Formula & Symmetry & Method & N_3d(E$_F$) of Ca in states/(eV·Ca atom) & N_4d(E$_F$) of Ag in states/(eV·Ag atom) & N_4s(E$_F$) of As in states/(eV·As atom) & N_4p(E$_F$) of As in states/(eV·As atom) \\
\hline
CaAgAs & P2$_1$/m & DFT-r2SCAN & 0.00 & 0.001 & 0.00 & 0.003 \\